a free-standing (111) film of 5 cation layers cut from cubic (Fm-3m) ZrO2, at -3% biaxial strain, bare, held to its symmetry / PBEsol on r2SCAN+rVV10 geometries (remark: not checked against measurements) / energy of the equally strained crystal that it was cut from relative to the bulk monoclinic (P21/c) phase without strain: 189.9 meV per cation